According to DFT-r2SCAN, TaW4Ge2Si8 (space group I4/mmm) has an E_form of -0.25 eV atom⁻¹.
At the DFT-r2SCAN level, Y3Rh2Zn9 (space group Immm) shows an E_form of -0.49 eV atom⁻¹.
At the r²SCAN+U level, NiSn3F9 (space group Cc) shows an E_form of -2.34 eV atom⁻¹.
According to r²SCAN+rVV10, Pd2VSe6 (space group C2/m) has an E_form of -0.46 eV atom⁻¹.
At the r²SCAN+U level, CaScPu2O8 (space group P2) shows an E_form of -3.12 eV atom⁻¹.
At the DFT-r2SCAN level, Y12Ni6In (space group Im-3) shows an E_form of -0.34 eV atom⁻¹.
At the r²SCAN+U level, La2NiGeO6 (space group C2/m) shows an E_form of -2.82 eV atom⁻¹.
According to r²SCAN+U, MnZrTaO6 (space group P42nm) has an E_form of -3.04 eV atom⁻¹.